{"compound": "Ga3AsTe3", "space_group": "R3m", "system": "at 6 gigapascals", "method": "optB88-vdW", "DOS within ~0.2 eV of E_F [states/eV per atom]": 0.427}
{"compound": "α-elemental chromium", "system": "biaxial ε_∥ = +0.5%, (001) plane", "method": "TPSS", "DOS within ~0.2 eV of E_F [states/eV per atom]": 0.685, "mean Fermi velocity ⟨v_F⟩ [10⁵ m/s]": 5.350, "strain energy [meV/atom]": 0.984, "average of the two in-plane principal stresses (tension taken as positive) [GPa]": 2.883}
{"compound": "Ni4MnV5", "space_group": "P4/mmm", "method": "DFT (r2SCAN)", "remark": "doubtful", "DOS within ~0.2 eV of E_F [states/eV per atom]": 0.890, "spin polarisation near the Fermi level [%]": 6.94, "max. atomic spin moment m_s [μ_B]": 3.199}
{"compound": "ordered IrNiGe1.5Si0.5", "space_group": "Pm", "system": "biaxial ε_∥ = -1.5%, (010) plane", "method": "rSCAN", "DOS within ~0.2 eV of E_F [states/eV per atom]": 0.243}
{"compound": "Zn3AuTi4", "space_group": "P4/mmm", "method": "r²SCAN+SOC", "DOS within ~0.2 eV of E_F [states/eV per atom]": 1.089}
{"compound": "AlZr3Te", "space_group": "Cmcm", "method": "DFT (LDA)", "DOS within ~0.2 eV of E_F [states/eV per atom]": 0.764}
{"compound": "GaPdNb6", "space_group": "Pm-3", "method": "DFT-PBEsol", "DOS within ~0.2 eV of E_F [states/eV per atom]": 1.497}
{"compound": "NiCo4", "space_group": "I4/mmm", "system": "on the lattice of NiCu4", "method": "DFT-PBEsol", "DOS within ~0.2 eV of E_F [states/eV per atom]": 1.190, "spin polarisation near the Fermi level [%]": -73.81, "max. atomic spin moment m_s [μ_B]": 1.693}